At the DFT (r2SCAN) level, Mn2TiSi (manganese titanium silicide) (#225) shows a rigidity modulus of 105 GPa and a Young modulus of 272 GPa.